## vertically stacked bilayer of ZrSSe over ZrSe$_{2}$ (ZrSSe ordered S-Zr-Se from below) in AbC BcA stacking, site order bottom to top, uppercase = anion, coherently strained layers
LDA results
remark: not checked against measurements; rough, as the gap is nearly or fully closed
relative energy with respect to AbC AbC stacking: 44.74 meV per unit cell
vdW gap d$_{vdW}$ (atomic plane to atomic plane): 2.993 Å
change in electrostatic potential from the bottom vacuum to the top vacuum: -147.0 mV
wavenumber of the rigid-layer shear mode: 7.3 cm⁻¹
LB mode frequency (rigid-layer approximation): 32.9 cm⁻¹